Simulation summary

Within r2SCAN+U, orthorhombic CrWO4 in Cmmm, #65 is found to have a bulk modulus of 245 GPa.
Within GGA-PBE, orthorhombic PdPt4Ga3 in Pbam, #55 is found to have a bulk modulus of 175 GPa.
Within r²SCAN, cubic AgAuZn2 in Fm-3m, #225 is found to have a bulk modulus of 124 GPa.
Within r²SCAN, orthorhombic YbNiSi in Pnma, #62 is found to have a bulk modulus of 106 GPa.